First-principles data

r2SCAN run on Co2MnIn intermetallic (No. 225) finished: density of states within about 0.2 eV of the Fermi level = 0.991 states/eV per atom, mean Fermi velocity = 3.013 10⁵ m/s, spin polarisation near the Fermi level = -57.12 %, largest spin moment on one atom = 3.496 μB